Calculated properties

compound & symmetry & system & method & remark & energy of formation [eV per atom] \\
\hline
monoclinic Ca$_{6}$AuAl & C2/m, #12 & - & PBE & - & -0.20 \\
Hf2TiS6 & P-3m1 & - & LDA & doubtful: it includes the strain energy of another functional's geometry & -1.60 \\
monoclinic PtCo$_{3}$Ti$_{2}$Si$_{2}$ & Pm, #6 & - & LDA & doubtful: it includes the strain energy of another functional's geometry & -0.54 \\
cubic KMnH$_{3}$ & Pm$\bar{3}$m, #221 & ferromagnetically ordered & PBE & doubtful: it includes the strain energy of another functional's geometry & 0.05 \\
tetragonal Cu$_{2}$GaAlTe$_{4}$ & I$\bar{4}$, #82 & - & PBE & - & -0.32 \\
InGa6Sb7 & R3m & - & WC & doubtful: it includes the strain energy of another functional's geometry & -0.10 \\
ordered Ba$_{0.5}$Sr$_{0.5}$HfO$_{3}$ & No. 123 & - & PBE & - & -3.39 \\
cubic CuAl$_{5}$Se$_{8}$ & F$\bar{4}$3m, #216 & - & PBEsol & - & -0.78 \\